Simulation summary

Q: What does DFT-PBEsol give for neutral carbon at an interstitial site (C<sub>i</sub>) in TiPdGe (No. 157) (27-atom cell)?
A: The maximum host-atom displacement is 0.197 Å.

Q: What does DFT-PBE give for the (11-20) surface of GaInAsSb (R3m) (8.8 Å film)?
A: The surface formation energy is 0.3 J/m2.

Task: estimate the r2SCAN+D4 result for a (110) slab of trisodium bismuthide (about 13 Å thick, with Au for the outermost Na).
Answer: work function Φ 3.9 eV

Task: estimate the WC result for the (100) face of Sc<sub>3</sub>In<sub>2</sub>N<sub>5</sub> (No. 12) (9.2 Å film) (remark: doubtful: it includes the strain energy of another functional's geometry).
Answer: surface formation energy 2.5 J/m2

Q: What does PET-OMat-S (machine-learned potential) give for InAl<sub>2</sub>P<sub>2</sub>As (No. 156)?
A: The atomic volume is 23 Å³ per atom.

Task: estimate the DFT-PBEsol result for the (110) face of MnCuCdAl (No. 99) (4.0 Å film).
Answer: mean nearest-neighbour distance 2.586 Å, slab thickness between the outermost nuclei 2.278 Å and minimum atomic pair distance r<sub>min</sub> 2.486 Å

Q: What does DFT-PBE give for the (11-20) face of MgRuN<sub>2</sub> (No. 160) (4.9 Å film)?
A: The average DOS within approximately ±0.2 eV of the Fermi level is 0.788 states/eV per atom.

Q: What does optB86b-vdW give for the (101) face of scheelite-type zirconium orthosilicate (12.9 Å film)?
A: The calculated smallest direct gap is 3.622 eV.

Q: What does HSE06@PBE give for SnZnSe<sub>2</sub> (No. 160)?
A: The calculated band gap is 0.7 eV.

Task: estimate the HSE03 result for Na3As-type trilithium phosphide (under +2% of biaxial strain in the (0001) plane).
Answer: calculated largest eigenvalue gap in the neighborhood of the Fermi level 1.254 eV and calculated gap between the highest occupied and lowest unoccupied levels 1.254 eV

Task: estimate the DFT (LDA) result for the (010) face of Mg<sub>3</sub>Cu<sub>5</sub> (No. 38) (12.0 Å film).
Answer: calculated band gap 0.0 eV

Q: What does DFT (LDA) give for Ge<sub>5</sub>C<sub>3</sub> (No. 215)?
A: The atomic volume is 14 Å³ per atom.